Calculated properties

HfTiCu₂Ge₂ (Cmmm) / revPBE (remark: doubtful: it includes the strain energy of another functional's geometry) / energy relative to the I4mm order 0.583 meV/atom
low quartz (SiO₂) / DFT-HSE06 / calculated band gap 7.59 eV; vs experiment: band gap = 8.9 eV (α-quartz)